Calculated properties

| crystal | case | functional | mean length of the bonds involved in the stretch [Å] |
|---|---|---|---|
| α-cristobalite SiO₂(101) with a single-silanol density of 4.9 nm⁻² | band of the symmetric C-H stretch of CH3 bonded to Si (3 modes per cell) at the reacting site before the step O-SiMe3* + ZrCl4 → O-ZrCl3* + SiMe3Cl (earlier: SiMe3(NMe2) binds at O-H and loses NMe2 as HNMe2), cell area 1.6 nm² | DFT-PBEsol | 1.104 |